First-principles data

Q: What does HISS give for CsRbGeBrCl3 (Imm2) (remark: doubtful: the cell and its end members may not have kept one structure)?
A: The energy of mixing from CsRbGeBr4 and CsRbGeCl4 in the I4mm structure is 12.93 meV/atom.